First-principles data

Lu2AlNbO7 (Cm, #8) by LAK => hole effective mass mh* harmonically averaged over directions 3.461 m0
InSbS3 (P3m1) by rVV10 (remark: doubtful) => hole effective mass mh* harmonically averaged over directions 0.716 m0
Ga2Al4Sb5As (Cm, #8) by GGA-PBEsol => hole effective mass mh* harmonically averaged over directions 0.135 m0
C2Br3N (Cmc21, #36), P = 3 GPa by r²SCAN => hole effective mass mh* harmonically averaged over directions 1.252 m0
ordered NaTa0.75Nb0.25O3 (Im-3m, #229) by GGA-PBEsol (remark: doubtful) => hole effective mass mh* harmonically averaged over directions 1.605 m0
chlorogermane (GeH3Cl) (Cmc21, #36) by GLLB-SC (remark: doubtful) => hole effective mass mh* harmonically averaged over directions 1.827 m0
C6H16I2N2Pd (C2/c, #15) by r²SCAN (remark: doubtful) => hole effective mass mh* harmonically averaged over directions 2.444 m0
ordered Cd0.75Hg0.25Te (Fmm2, #42), uniaxially strained by +1.5% along [110], zero transverse strain by r²SCAN => hole effective mass mh* harmonically averaged over directions 0.153 m0
NaInHfF6 (P312, #149) by GGA-PBEsol => hole effective mass mh* harmonically averaged over directions 1.607 m0
RhSeBr (P3m1, #156) by rev-vdW-DF2 (remark: doubtful) => hole effective mass mh* harmonically averaged over directions 1.013 m0
SrSnZr2O6 (R3, #146), P = 8 GPa by MS-B86bl (remark: doubtful) => hole effective mass mh* harmonically averaged over directions 3.373 m0
CaSbAsO6 (P312, #149) by r²SCAN (remark: doubtful: two programs disagree under PBEsol) => hole effective mass mh* harmonically averaged over directions 3.573 m0
Rb2CsNbO4 (Aem2) by vdW-DF2 => hole effective mass mh* harmonically averaged over directions 3.051 m0
K2HgSnS4 (C2, #5) by TASK => hole effective mass mh* harmonically averaged over directions 2.063 m0
C15H26O3S (P1, #1) by DFT-LDA => hole effective mass mh* harmonically averaged over directions 4.369 m0
Cd2Al2Te5 (P-3m1, #164) by MN15-L => hole effective mass mh* harmonically averaged over directions 0.490 m0
Mg2CdI6 (C2/m, #12), P = 8 GPa by DFT-LDA => hole effective mass mh* harmonically averaged over directions 0.658 m0
Ga2Al2NP3 (Cm) by TPSS => hole effective mass mh* harmonically averaged over directions 0.279 m0
ordered Cs2Rb2Zn0.5Hg0.5Bi2 (C2/m, #12), P = 1 GPa by r²SCAN+D3(BJ) (remark: doubtful) => hole effective mass mh* harmonically averaged over directions 1.101 m0
ordered In0.75Al0.25P0.75As0.25 (P3m1, #156), -0.75% equibiaxial strain in (0001) by GGA-PBEsol => hole effective mass mh* harmonically averaged over directions 0.158 m0, energy relative to the unstrained structure 1.265 meV atom⁻¹, mean biaxial stress (tension positive) -1.088 GPa
BaAl2Ga2O7 (P63/m, #176), P = 4.5 GPa by AM05 => hole effective mass mh* harmonically averaged over directions 2.181 m0
KLaZrSnO6 (P-421m, #113) by r²SCAN => hole effective mass mh* harmonically averaged over directions 1.397 m0, ΔE relative to the I-4 configuration 4.979 meV atom⁻¹
CdCoC4N4Se4 (I-4, #82) by HSE => hole effective mass mh* harmonically averaged over directions 2.253 m0, maximum atom-resolved spin moment 2.514 μ_B
SnSbF5 (P1, #1) by r²SCAN+rVV10 (remark: doubtful) => hole effective mass mh* harmonically averaged over directions 4.343 m0
Ca6HfS8 (Fm-3m) by GGA-PBEsol => hole effective mass mh* harmonically averaged over directions 0.601 m0, Hill-averaged shear modulus GH 36.61 GPa, E_Hill 89.90 GPa, C11 119.9 GPa, C12 22.58 GPa
Li2Ti7Nb6O30 (P3, #143), uniaxially strained by -4.5% along [1-100], zero transverse strain by LAK => hole effective mass mh* harmonically averaged over directions 2.769 m0
InGaN2 (Pmc21) by r²SCAN => hole effective mass mh* harmonically averaged over directions 0.259 m0, Hill-averaged shear modulus GH 78.15 GPa, E_Hill 202.3 GPa, νH 0.294, empirically estimated Vickers hardness 11.80 GPa
BaCu2O2 (I41/amd), -1% uniaxial strain along [100] by r²SCAN => hole effective mass mh* harmonically averaged over directions 0.964 m0, energy relative to the unstrained structure 0.501 meV atom⁻¹, uniaxial stress (+ tensile, − compressive) -0.800 GPa
NaCaLuH6 (P-6, #174), +1.6% equibiaxial strain in (11-20) by PBEsol+D3(BJ) (remark: doubtful) => hole effective mass mh* harmonically averaged over directions 1.188 m0
AgNiRhCl6 (P-31m, #162) by r²SCAN+rVV10 => hole effective mass mh* harmonically averaged over directions 1.267 m0, maximum atom-resolved spin moment 1.557 μ_B
hexagonal yttrium oxide (P-3m1, #164), uniaxial strain ∥ [11-20]: -3% by DFT-LDA => hole effective mass mh* harmonically averaged over directions 0.888 m0
CaIn2SiO6 (Cc), at 8 GPa by GGA-PBEsol (remark: doubtful) => hole effective mass mh* harmonically averaged over directions 2.212 m0